DFT results

At the r2SCAN+D3(BJ)-ATM level, the (100) surface of Cd2OSe [Cmc21] (3.7 Å film) shows an ionization potential of 6.0 eV.
At the rev-vdW-DF2 level, YInSeS2 [Cm] shows a volume of 26 Å³ per atom.
According to r²SCAN, the (11-20) surface of Ti3TaAl2C2 [P3m1] (6.1 Å film) has a density of states within about 0.2 eV of the Fermi level of 0.554 states/eV per atom.
According to LAK, a neutral Ir self-interstitial (Ir_i) in Y2IrRh3Ge4 [P-4m2] (30-site supercell, all Δμ = 0 relative to the elemental phases) (remark: doubtful: it includes the strain energy of another functional's geometry) has a defect formation energy of 2.7 eV.
At the r²SCAN level, the (11-20) surface of Cd2ZnSSe2 [P3m1] (4.1 Å film) shows an electron affinity of 3.6 eV.
According to HSEsol, Ba2CdSb2(100) [Cmc21] (4.9 Å thick film) has a computed smallest direct gap of 1.632 eV.
At the r²SCAN level, FeCo6Ga3 [P21/m] shows a lattice constant a of 6.971 Å, a lattice constant b of 4.037 Å, a lattice constant c of 8.576 Å, a density of 8.871 g/cm³, a mean distance to the nearest neighbour of 2.436 Å and a β of the conventional cell of 106.4 °.
According to HSE, neutral F at an interstitial site (F_i) in Pb4SnS4Se [Cm] (30-site supercell, all Δμ = 0 relative to the elemental phases) (remark: doubtful: it includes the strain energy of another functional's geometry) has a defect formation energy of -1.9 eV.